Computed values

solid Co(C9H21Si2)2 (C9H21Si2 has SMILES C[Si](C)(C)C=C[CH-][Si](C)(C)C), molecular crystal in the P21/c structure, primitive cell of 4 formula units by PBE0-D4//rev-vdW-DF2 (remark: the same calculation in rev-vdW-DF2 missed its lab check on differences between like compounds) → sublimation energy excluding zero-point and thermal contributions 110.2 kJ/mol, sublimation enthalpy at 298 K from the static energy with a −2RT correction 105.2 kJ/mol, D4 contribution to ΔE_sub (static) 131.9 kJ/mol